DFT results

- (110)-oriented silicon with hydrogen surface termination outside the reaction site, band of the symmetric Ge-H stretch of GeH3 bonded to Ge (2 modes per cell) at the reacting site after the step Ge2H6(g) → GeH3* + GeH3* (at two bonded surface atoms (bare Ge and bare Ge)), 1.3 nm² cell: PBEsol (remark: not checked against measurements; the product may have lower forms; rough, from few k-points) infrared intensity (per cell, summed over both in-plane directions) 22 km/mol
- (101)-oriented alpha-cristobalite SiO$_2$ with 4.9 Q3 Si-OH surface sites per nm², band of the Si-O stretch of OH bonded to Hf and Si (one mode per cell) at the reacting site after the step O-HfCl3* + H2Se → O-HfCl2(SeH)* + HCl (earlier: HfCl4 binds at O-H and loses Cl as HCl), 1.6 nm² cell: rev-vdW-DF2 (remark: not checked against measurements; the product may have lower forms) infrared intensity (per cell, field normal to the surface) 50 km/mol
- amorphous InGaZnO$_4$ with a surface OH density of 6.9 nm⁻², band of the Si-O stretch of O bonded to Ga and Si (mixed with the Ga-O stretch of O bonded to Ga and Si; one mode per cell) at the reacting site before the step O-H* + O-SiH3* → (O)2SiH2* + H2 (earlier: SiH3(NiPr2) binds at O-H and loses NiPr2 as HNiPr2), 1.2 nm² cell: PBEsol (remark: not checked against measurements; one small patch, and a learned potential made the glass; rough, from few k-points) infrared intensity (per cell, summed over both in-plane directions) 180 km/mol
- H-saturated Ge(100)-2×1 (two H per dimer, one on each Ge), band of the rock of CH3 bonded to Si (mixed with the antisymmetric Si-C stretch of CH3 bonded to Si; the 2nd highest in wavenumber of 3 such; 2 modes per cell) at the reacting site after the step Ge-H* + SiMe3(NMe2) → Ge-SiMe3* + HNMe2, 1.3 nm² cell: PBEsol (remark: not checked against measurements; the product may have lower forms) infrared intensity (per cell, field normal to the surface) 0.7 km/mol